When a vacancy of Si next to interstitial F in diamond cubic Si (space group Fd-3m) (charge -1, Cs symmetry, atom: the defect's F, with 1 Si as neighbours) is calculated with r2SCAN meta-GGA (remark: the ground state's spin is unsure), the on-site force constant (stiffest axis, with all other atoms held) is 26.6 eV/Å², the on-site force constant (middle axis, with all other atoms held) is 1.37 eV/Å² and the on-site force constant (softest axis, with all other atoms held) is 1.33 eV/Å².
We ran r2SCAN meta-GGA on B on Si's site next to F on C's site in 4H-SiC (space group P63mc) (4H polytype, charge +2, Cs symmetry, atom: the defect's F, with 3 Si as neighbours) and found that its on-site force constant (stiffest axis, with all other atoms held) is 6.13 eV/Å², its on-site force constant (middle axis, with all other atoms held) is 3.97 eV/Å² and its on-site force constant (softest axis, with all other atoms held) is 3.40 eV/Å².